DFT-PBE predicts that a N-on-O substitution (NO) in Li₂O₂Pd (No. 71) (10% N) has a total spin magnetic moment of the cell of 1 μB and a maximum spin magnetic moment on a single atom of 0.373 μB.